| Crystal | Space group | Theory | Remark | Bulk modulus K [GPa] |
|---|---|---|---|---|
| ordered Ga<sub>0.625</sub>Al<sub>0.375</sub>P | No. 160 | DFT (PBEsol) | - | 86 |
| Mg3Pt6CoNi2 | C2/m | MACE-MPA-0 (machine-learned potential) | - | 163 |
| FeO<sub>3</sub>V | No. 161 | DFT (PBEsol) | doubtful | 220 |
| Al<sub>7</sub>NP<sub>6</sub> | No. 119 | PET-OMAD-S (machine-learned potential) | - | 92 |
| Hf<sub>2</sub>N<sub>4</sub>TiZr | No. 156 | PET-OMAD-S (machine-learned potential) | - | 248 |
| BiGa<sub>6</sub>N<sub>2</sub>P<sub>2</sub>Sb | No. 1 | DFT (PBEsol) | - | 81 |
| ordered Cd<sub>0.8</sub>Mg<sub>0.2</sub>Te | No. 119 | DFT (PBEsol) | - | 40 |
| BiCl<sub>2</sub>SbTe<sub>2</sub> | No. 6 | rVV10 | - | 27 |
| TaPt6Sn | P4/mmm | MACE-MPA-0 (machine-learned potential) | - | 213 |
| CaKRbH4 | No. 107 | BEEF-vdW | - | 18 |
| AlPtRuZn | No. 216 | HISS | - | 223 |
| SrTiPt | P4/nmm | DFT (PBEsol) | - | 56 |
| Na2Al2STeSe2 | C2 | DFT (PBEsol) | - | 29 |
| Br<sub>3</sub>Cl<sub>2</sub>H<sub>3</sub>ILi<sub>3</sub> | No. 8 | DFT (PBEsol) | - | 11 |
| Cl<sub>2</sub>PtS<sub>2</sub> | No. 12 | vdW-DF-cx | - | 38 |
| Al<sub>2</sub>Bi<sub>3</sub>In | No. 44 | PET-OMat-S (machine-learned potential) | - | 35 |